Q: What does PET-OMat-S (machine-learned potential) give for a neutral Al vacancy in GaAl4P5 (I-4) (30-atom cell, from the pure elements)?
A: The formation energy is 5.16 eV.

Q: What does r2SCAN meta-GGA give for zinc-blende SiGe (F4̄3m)?
A: The lattice constant a is 5.544 Å, the density is 3.927 g/cm³, the mean distance to the nearest neighbour is 2.400 Å and the mean distance from Ge to its 4 nearest neighbours is 2.400 Å.

Q: What does LAK give for a two-dimensional (2D) nanosheet of As₂Se₃ (arsenic triselenide)?
A: The ionization energy is 5.43 eV.

Q: What does DFT (PBEsol) give for InGa2Al3N6 (P3m1)?
A: The lattice constant a is 3.200 Å and the lattice constant c is 15.63 Å.

Task: estimate the DFT (PBE) result for the (010) surface of SnGeTe2 (Cm) (12.9 Å film).
Answer: ionization energy 4.69 eV

Task: estimate the DFT (PBEsol) result for ThGaSi(1 0 0) surface (I4̄m2) (4.2-Å-thick slab) (remark: doubtful).
Answer: density of states within about 0.2 eV of the Fermi level 0.315 states/eV per atom

Task: estimate the BLYP result for the (0001) surface of Rh3Al (P63/mmc) (4.3 Å film) (remark: doubtful: it includes the strain energy of another functional's geometry).
Answer: surface energy 1.23 J/m2

Task: estimate the HSE03 result for a Mg-for-Na substitution (11-fold site) in hexagonal sodium antimonide (P6₃/mmc) (sublattice concentration 1/18) (remark: doubtful).
Answer: net spin moment of the cell 0.500 μB and largest spin moment on one atom 0.010 μB